{"formula": "Ni/Si-terminated L12 Ni3Si(100) with a flat, clean surface", "case": "primitive surface unit cell", "xc": "r2SCAN", "remark": "not checked against measurements", "electron interband reflection coefficient": 0.10}
{"formula": "Co/Si-terminated B20 CoSi(210) with a flat, clean surface", "case": "cut with its top layer 0.18 Å above the next (Co/Si) layer, termination variant 1, primitive surface cell", "xc": "r2SCAN", "remark": "not checked against measurements; leaves out conduction by topological surface states; a lower electronic state was found but not used", "electron interband reflection coefficient": 0.33}
{"formula": "clean Hf-terminated Hf2Si(110) surface (CuAl2-type structure)", "case": "cut leaving the top layer 0.87 Å over a (Si) layer, smallest surface repeat unit", "xc": "r2SCAN", "remark": "not checked against measurements", "electron interband reflection coefficient": 0.26}